P42/nmc tetragonal HfO2, Na on 6.25% of cation sites, compensating O vacancies on 4.69% of O sites, stress-free, one quasi-random Hf30Na2O61 cell / r2SCAN+rVV10 (remark: not checked against measurements; the tetragonal cell is distorted, and is tetragonal only on average) / smallest pseudocubic lattice constant: 5.076 Å / second-longest pseudocubic lattice parameter: 5.085 Å / length of the longest pseudocubic cell edge: 5.116 Å
vacancy-compensated Gd-doped HfO2 in the antipolar Pbca structure, 6.25% Gd on cation sites, 1.56% V_O on O sites, clamped to the polar phase's (111) plane at +1% biaxial strain, in its own lowest orientation, one quasi-random Hf30Gd2O63 cell / PBEsol (remark: not checked against measurements) / smallest pseudocubic lattice constant: 5.067 Å / second-longest pseudocubic lattice parameter: 5.091 Å / length of the longest pseudocubic cell edge: 5.246 Å
P42/nmc tetragonal Hf0.5Zr0.5O2 containing 6.25% barium and 6.25% tungsten on the metal sites, stress-free, one quasi-random Hf14Zr14Ba2W2O64 cell / r2SCAN (remark: not checked against measurements; the tetragonal cell is distorted, and is tetragonal only on average) / smallest pseudocubic lattice constant: 5.151 Å / second-longest pseudocubic lattice parameter: 5.166 Å / length of the longest pseudocubic cell edge: 5.240 Å
antipolar orthorhombic (Pbca) ZrO2 with S on 3.12% of the anion sites, stress-free, Zr32O62S2 cell / LDA (remark: not checked against measurements) / smallest pseudocubic lattice constant: 5.012 Å / second-longest pseudocubic lattice parameter: 5.052 Å / length of the longest pseudocubic cell edge: 5.252 Å